r2SCAN+U gives Na₂Ni(SeO₄)₂·2H₂O in No. 2 (remark: without LO-TO splitting) an ω_max(Γ) of 3408 cm⁻¹.
r2SCAN+U gives NiZnF₄ in No. 65 (remark: without LO-TO splitting) an ω_max(Γ) of 528 cm⁻¹.
DFT (r2SCAN) predicts that In₂Ba₃O₅F₂ in No. 139 (remark: without LO-TO splitting) has an ω_max(Γ) of 684 cm⁻¹.
DFT (r2SCAN) predicts that monoclinic barium magnesium disilicate (remark: without LO-TO splitting) has an ω_max(Γ) of 977 cm⁻¹.